{"formula": "freestanding (10-10)-oriented film of wurtzite ZnO (P63mc, 6 cation layers thick)", "case": "2×1 cell, bare, doped with 2 N for O and 1 O vacancy per 34 Å² cell, dopants in the outermost cation layer", "xc": "LDA on r2SCAN+rVV10 geometries", "remark": "the same calculation in r2SCAN+rVV10 missed its lab check; unsure, as the film's gap is nearly or fully closed in r2SCAN+rVV10 with the dopants in the middle", "E_seg relative to the film center (negative favors segregation) [eV per N]": -0.807}
{"formula": "a free-standing (110) film of 6 cation layers cut from rutile (P42/mnm) GeO2", "case": "2×1 cell, bare, doped with 2 N for O and 1 O vacancy per 36 Å² cell, dopants in the outermost cation layer", "xc": "PBEsol on r2SCAN+rVV10 geometries", "remark": "the same calculation in r2SCAN+rVV10 missed its lab check", "E_seg relative to the film center (negative favors segregation) [eV per N]": -0.806}
{"formula": "vacuum-separated Hf0.5Zr0.5O2 (-111) slab containing 6 cation layers and constructed from the monoclinic structure (space group P21/c)", "case": "Hf and Zr in alternate planes, bare, doped with 1 N for O and 1 F for O per 44 Å² cell, dopants in the outermost cation layer", "xc": "one-shot HSE06 on r2SCAN+rVV10 orbitals and geometries", "remark": "the same calculation in r2SCAN+rVV10 missed its lab check", "E_seg relative to the film center (negative favors segregation) [eV per N]": -0.699}
{"formula": "a free-standing (111) film of 6 cation layers cut from monoclinic (P21/c) ZrO2", "case": "bare, doped with 2 N for O and 1 O vacancy per 49 Å² cell, dopants in the second cation layer", "xc": "r2SCAN+rVV10", "remark": "this method missed its lab check; includes a lasting rearrangement of the host; includes a move of the O vacancy to the surface", "E_seg relative to the film center (negative favors segregation) [eV per N]": -0.393}